1. tetragonal MgMoAu2 intermetallic [P4/mmm]: TM (remark: doubtful) density of electronic states g(E) within roughly 0.2 eV on either side of the Fermi level 0.513 states/eV per atom
2. tetragonal AlRbSiO4 [I-4]: vdW-DF-cx heat of formation -2.8 eV per atom
3. hexagonal hafnium nickel phosphide (HfNiP) [P6_3/mmc]: SCAN calculated electronic band gap 0.0 eV
4. tetragonal scandium indium nitride (Sc2InN3) [I4/mmm]: DFT-r2SCAN (remark: without LO-TO splitting) highest phonon wavenumber at q = 0 (without LO–TO splitting) 588 cm⁻¹
5. rhombohedral rubidium tin arsenide (RbSnAs) [R3m]: DFT-HSE06 volume per atom 34 Å³/atom
6. tetragonal Ti2AgCu intermetallic [P4mm], on the lattice of Hf2AgCu: PET-MAD-S 1.6 (machine-learned potential) lowest optical phonon frequency at Γ (imaginary shown as negative) 109.3 cm⁻¹
7. rhombohedral cadmium zirconium nitride (CdZr2N) [R-3m]: MS-PBEl (remark: doubtful: it includes the strain energy of another functional's geometry) heat of formation -1.0 eV per atom
8. orthorhombic GaAl2In2P4As [Imm2]: r2SCAN+D3(BJ) calculated electronic band gap 1.6 eV
9. orthorhombic hafnium dioxide [Pmn2_1]: DFT-r2SCAN unit-cell parameter a 3.423 Å, lattice parameter b 5.161 Å, lattice parameter c 3.785 Å, theoretical density 10.46 g/cm3, average nearest-neighbor distance ⟨d_NN⟩ 2.073 Å; vs experiment: HfO2 (phase not stated): density 10.2 g/cm³
10. rhombohedral bismuth rhodium fluoride (BiRhF6) [R-3]: DFT-PBEsol m_e* 1.00 m0
11. trigonal hafnium titanium carbide (HfTi5C3) [P31m]: DFT (LDA) density of electronic states g(E) within roughly 0.2 eV on either side of the Fermi level 0.768 states/eV per atom
12. tetragonal TiCuAl2 intermetallic [I-4m2]: DFT-PBEsol room-temperature resistivity 34 micro-ohm cm
13. trigonal AlIn5N3P3 [P3m1]: DFT (LDA) density of electronic states g(E) within roughly 0.4 eV on either side of the Fermi level 0.069 states/eV per atom
14. hexagonal zinc molybdenum nitride (ZnMoN2) [P6_3/mmc], -1.5% biaxial strain in the (10-10) plane: DFT (LDA) E(ε) − E(0) 7.816 meV/atom, half-trace of the in-plane stress tensor (compression negative) -8.971 GPa
15. AlTa2C MAX phase, -3% biaxial strain in the (11-20) plane, other dimensions held: DFT-r2SCAN lowest optical phonon frequency at Γ (imaginary shown as negative) 73.56 cm⁻¹
16. tetragonal ZnPdLa2As2O2 [P-4m2]: DFT-PBEsol lowest optical phonon frequency at Γ (imaginary shown as negative) 61.63 cm⁻¹